Q: What does SevenNet-0 (machine-learned potential) give for BiLi2NbO6 (R-3) (remark: without LO-TO splitting)?
A: The highest optical phonon frequency at Γ is 695 1/cm.

Q: What does MACE-MPA-0 (machine-learned potential) give for PdP2O6 (Pmna) (remark: without LO-TO splitting)?
A: The highest optical phonon frequency at Γ is 1114 1/cm.